{"formula": "Mg2ZnO3", "sg": "I4/mmm", "case": "+1.2% uniaxial strain along [110]", "xc": "PBE0", "theoretical Eg (direct) [eV]": 5.835}
{"formula": "SrPdP", "sg": "P63/mmc", "xc": "PBEsol", "near-Fermi-level density of states (DOS, window half-width ≈ 0.2 eV) [states/eV per atom]": 0.583, "GH [GPa]": 36.65, "Young's modulus (Voigt–Reuss–Hill average) [GPa]": 95.86, "elastic stiffness constant C11 [GPa]": 164.2, "elastic stiffness constant C12 [GPa]": 95.13, "elastic stiffness constant C13 [GPa]": 40.93}
{"formula": "ScNbMoGa", "sg": "P4mm", "case": "+1% biaxial strain in the (110) plane, other dimensions held", "xc": "HISS", "softest optical mode frequency at q = 0 (negative if unstable) [cm^-1]": 86.08}
{"formula": "SO3", "sg": "P2_1/c", "xc": "rVV10", "softest optical mode frequency at q = 0 (negative if unstable) [cm^-1]": 47.25}
{"formula": "Li4GaBr5", "sg": "I4/m", "xc": "PBEsol", "me* [m_e]": 0.36}
{"formula": "SrSnF6", "sg": "P312", "case": "+3.6% shear strain between [11-20] and [1-100]", "xc": "PBEsol", "softest optical mode frequency at q = 0 (negative if unstable) [cm^-1]": 57.46, "average high-frequency dielectric constant": 2.063, "static refractive index n(0) averaged over directions": 1.436}
{"formula": "Ti2SnGeO8", "sg": "Cmmm", "xc": "PET-OMAD-S (machine-learned potential)", "remark": "without LO-TO splitting", "maximum zone-center phonon frequency (no LO-TO splitting) [cm^-1]": 770}
{"formula": "C40 WSi2", "case": "+1% uniaxial strain along [1-100]", "xc": "MACE-MPA-0 (machine-learned potential)", "total energy per atom referenced to zero strain [meV atom⁻¹]": 1.923, "σ (uniaxial, tension positive) [GPa]": 4.549}
{"formula": "ordered Sc3ZnAl1.5In0.5", "sg": "I4mm", "xc": "r2SCAN", "ρ_calc [g/cc]": 4.232, "mean NN distance [Å]": 2.911, "length of lattice vector a [Å]": 4.719, "unit-cell parameter c [Å]": 21.01, "average distance d_avg from Al to the 14 nearest atoms [Å]": 3.150, "average distance d_avg from In to the 14 nearest atoms [Å]": 3.185}
{"formula": "CrRh2Sn", "sg": "I4/mmm", "case": "+2% uniaxial strain along [110]", "xc": "PBEsol+DMFT", "largest screened d-shell local moment in the paramagnetic phase [μB]": 3.611, "largest instantaneous d-electron local moment [μB]": 3.827}
{"formula": "Li6S2Se", "sg": "I4/mmm", "case": "-1.5% biaxial strain in the (001) plane", "xc": "PET-OMAD-S+D3(BJ) (machine-learned potential)", "atomic volume [A^3/atom]": 15}
{"formula": "SiC2N4", "sg": "Pn-3m", "xc": "r²SCAN+D4", "softest optical mode frequency at q = 0 (negative if unstable) [cm^-1]": -78.15, "average high-frequency dielectric constant": 2.474, "static refractive index n(0) averaged over directions": 1.573, "optical birefringence (extraordinary minus ordinary)": 0.000}
{"formula": "GeSeTe", "sg": "P2_1/m", "xc": "r²SCAN+rVV10", "highest phonon frequency at q = 0 for the cell used in the calculation [cm^-1]": 229.8}
{"formula": "AlSiCN", "sg": "P3m1", "xc": "TM", "E_f [eV per atom]": -0.9}
{"formula": "B3 BeS", "case": "+2% uniaxial strain along [001]", "xc": "GLLB-SC", "theoretical bandgap [eV]": 4.9, "observed": "unstrained BeS (F-43m): band gap 5.5 eV"}
{"formula": "CaLaPt2Zn2", "sg": "P-3m1", "xc": "HSE06", "remark": "without LO-TO splitting", "maximum zone-center phonon frequency (no LO-TO splitting) [cm^-1]": 197}